Simulation summary

hydrogenated amorphous silicon carbon nitride (SiCN:H) with 39 at.% H (model composition Si₃₆N₂₂C₂₈H₅₄), reaction Si-H + H2O → Si-OH + H2 of one molecule with one Si-H bond, lowest found in a search over such bonds by r²SCAN on r²SCAN+rVV10 geometries (remark: the same calculation in r2SCAN+rVV10 missed its lab check on reaction energies; the glass is a bond-switching model) → E_products − E_reactants (free molecule and empty glass as reactants, byproduct removed to the gas phase) -1.19 eV
ZnO, V_Zn-In_Zn pair, charge 0, spin 1/2, about C1 symmetry, nucleus: O with 3 Zn at 2.00 to 2.01 Å, with the most spin by DFT-HSE06 → oxygen-17 hyperfine interaction tensor eigenvalue closest to zero 70.8 MHz, intermediate-magnitude principal value of the ¹⁷O hyperfine tensor 70.9 MHz, ¹⁷O A-tensor eigenvalue of largest magnitude -308 MHz, core contribution to the ¹⁷O Fermi contact term 109 MHz
SiO₂ on pseudomorphic Si₀.₅Ge₀.₅(001) with the in-plane lattice constant of Si, Si dangling bond (backed by two Si and one Ge, a model of the Pb1 centre) near the interface, 1.0 Å into the Si0.5Ge0.5 from interface 1, total charge +1, reaction: Si-H + H on an anion → bare Si + H2 by DFT-r2SCAN (remark: one path at one site in one model; the reactants have a lower arrangement; the products have a lower arrangement; a lower spin state wasn't relaxed; the same calculation in HSE06 missed its lab check) → energy of reaction (final minus initial state) -0.20 eV
Si(110), with one H on each top Si atom, reaction Si-H* + SiH3Cl → Si-SiH3* + HCl, 1.25 nm² cell by ωB97M-V//r²SCAN+rVV10 (remark: not checked against measurements) → reaction energy from the separated reactants to the adsorbed products 0.57 eV, reaction energy including product desorption, relative to the separated reactants 0.73 eV, byproduct desorption energy, E_des 0.16 eV